First-principles data

We ran r2SCAN meta-GGA on C3Cr2Yb2 (C2/m) and found that its computed band gap is 0.00 eV. Measurements on HfSe2 (P-3m1) find a band gap of 1.1 eV. We ran HSE06 hybrid DFT on 1T-HfSe2 (P-3m1) and found that its computed band gap is 1.16 eV. When BrNdNi (P-3m1) is calculated with HSE06 hybrid DFT (remark: 4f levels left out), the computed band gap is 0.38 eV. When Pb2Sb2O7 (Ima2) is calculated with DD-r²SCANH with spin-orbit coupling, the computed band gap is 3.82 eV. When Hg3WO6 (P-1) is calculated with r²SCAN+rVV10, the computed band gap is 1.24 eV. When yttrium diselenide (YSe2) (C2/m) is calculated with HSE06 hybrid DFT, the computed band gap is 1.75 eV. When Cl5Hg2K (P21/m) is calculated with G0W0 with spin-orbit coupling, the computed band gap is 4.53 eV. When CdCu2SSe3Si (Cm) is calculated with HSE06 hybrid DFT, the computed band gap is 1.71 eV. We ran GW (G0W0 from r²SCAN) on GaO3Si (P-31m) (start: r²SCAN) and found that its computed band gap is 6.68 eV. We ran HSE06 hybrid DFT on Ag2BeSnTe4 (I-42m) and found that its computed band gap is 0.29 eV. We ran HSE06+D3 on GeScTe4 (Cmc21) and found that its computed band gap is 0.00 eV. When BiK3O4 (P-1) is calculated with HSE06 hybrid DFT, the computed band gap is 2.92 eV.